Computed values

* bare W(110), bis(cyclopentadienyl)dimethylhafnium adsorbed on a full inhibitor layer of butanethiol (bound by BuSH → C4H9S* + ½ H2; 6.1 per nm²), less one molecule per cell,, 1.48 nm² cell, gas at 10 Pa: transition-state theory on optB88-vdW//r2SCAN+rVV10 (remark: not checked against measurements; the reference layer relaxed to a lower form; with estimated vibrations) log10 of the equilibrium fractional coverage by the intact molecule at 250 °C, ignoring reactions -7.3
* hydroxyl-covered (-111) face of monoclinic-phase HfO2 with 2.3 singly coordinated and 2.3 bridging OH species per nm², HfCl4 adsorbed on a full inhibitor layer of (dimethylamino)trimethylsilane (bound by SiMe3(NMe2) + H* → SiC3H9* + C2H7N; 3.1 per nm²), less one molecule per cell,, in-plane cell area 1.31 nm², pressure of the gas 10 Pa: transition-state theory on r2SCAN+rVV10 (remark: not checked against measurements; the reference layer relaxed to a lower form; with estimated vibrations) log10 of the equilibrium fractional coverage by the intact molecule at 250 °C, ignoring reactions 0.0
* amorphous SiO2 with 4.1 OH per nm², H2O adsorbed on a full inhibitor layer of butyl(dimethylamino)dimethylsilane (bound by SiMe2(nBu)(NMe2) + H* → SiC6H15* + C2H7N; 2.1 per nm²), 1.45 nm² cell, gas at 10 Pa: transition-state theory on rev-vdW-DF2//r2SCAN+rVV10 (remark: r2SCAN+rVV10 missed its lab check on layers' densities and losses; one patch of a glass that a learned potential made; the slab has a lower form) log10 of the equilibrium fractional coverage by the intact molecule at 250 °C, ignoring reactions -8.8
* bare Cu(111), bis(diethylamino)silane adsorbed on a full inhibitor layer of butanethiol (bound by BuSH → C4H9S* + ½ H2; 6.1 per nm²), less one molecule per cell,, 1.48 nm² cell, gas at 10 Pa: transition-state theory on optB88-vdW//r2SCAN+rVV10 (remark: not checked against measurements; with estimated vibrations) log10 of the equilibrium fractional coverage by the intact molecule at 250 °C, ignoring reactions -6.6
* bare TiN(100) surface, trimethylgallium adsorbed on a full inhibitor layer of butanethiol (bound by BuSH → C4H9S* + ½ H2; 5.6 per nm²), in-plane cell area 1.78 nm², pressure of the gas 10 Pa: transition-state theory on rev-vdW-DF2//r2SCAN+rVV10 (remark: not checked against measurements; its electronic state is in doubt; the reference layer relaxed to a lower form; with estimated vibrations) log10 of the equilibrium fractional coverage by the intact molecule at 250 °C, ignoring reactions -9.7
* Ru (0001), bare, triethylaluminium adsorbed on a full inhibitor layer of butanethiol (bound by BuSH → C4H9S* + ½ H2; 5.7 per nm²), in-plane cell area 1.57 nm², pressure of the gas 10 Pa: transition-state theory on optB88-vdW//r2SCAN+rVV10 (remark: not checked against measurements; with estimated vibrations) log10 of the equilibrium fractional coverage by the intact molecule at 250 °C, ignoring reactions -7.5